Formula; Space group; System; Theory; Shortest Ir-Si distance (among the unstrained crystal's neighbours, at the highest stress) [Å]; Longest Ir-Si distance (among the unstrained crystal's neighbours, at the highest stress) [Å]; Shortest Si-Si distance (among the unstrained crystal's neighbours, at the highest stress) [Å]; Longest Si-Si distance (among the unstrained crystal's neighbours, at the highest stress) [Å]; Shortest Ir-Ir distance (among the unstrained crystal's neighbours, at the highest stress) [Å]; Longest Ir-Ir distance (among the unstrained crystal's neighbours, at the highest stress) [Å]
IrSi; Pnma, #62; MnP-type structure, axes b < a < c, in shear on (001) along [010], other stresses relaxed; r²SCAN; 2.36; 2.68; 2.59; 2.81; 2.83; 2.83